Computed values

V2PrK2RbO8 (P-3m1, no. 164) / r²SCAN / volume 17.7 Å³ per atom